DFT results

[HSE06 hybrid DFT] HfO₄Zr [Pc, monoclinic], Pt-on-Hf substitution, polar orthorhombic phase, Hf and Zr in alternate (001) planes, charge -1, spin 1/2, about C1 symmetry, nucleus: O with 2 Zr at 1.99 to 2.09 Å and 1 Pt at 2.20 Å, 2.2 Å from the atom with the most spin: net p-electron spin within the atom's projector augmented-wave sphere = 0.166 electrons
[HSE06 hybrid DFT] monoclinic HfO₂, Pb-on-Hf substitution, charge -1, spin 1/2, about C1 symmetry, nucleus: O with 2 Hf at 2.02 to 2.04 Å and 1 Pb at 2.29 Å, 2.29 Å from the atom with the most spin (remark: this charge is never the stable one): net p-electron spin within the atom's projector augmented-wave sphere = 0.050 electrons
[HSE06 hybrid DFT] rutile GeO₂ [P4₂/mnm, tetragonal], Si-on-Ge substitution complexed with a vacant O site, charge +1, spin 1/2, about C2v symmetry, nucleus: O with 3 Ge at 1.88 to 1.90 Å, 1.88 Å from the atom with the most spin, mean of 2 alike (remark: this charge is never the stable one): net p-electron spin within the atom's projector augmented-wave sphere = 0.018 electrons
[HSE06 hybrid DFT] alpha-Al₂O₃, Hf-on-Al substitution complexed with a native O interstitial, charge 0, spin 1/2, about C1 symmetry, nucleus: O with 3 Al at 1.84 to 1.98 Å and 1 O at 1.88 Å, with the most spin (remark: this charge is never the stable one): net p-electron spin within the atom's projector augmented-wave sphere = 0.465 electrons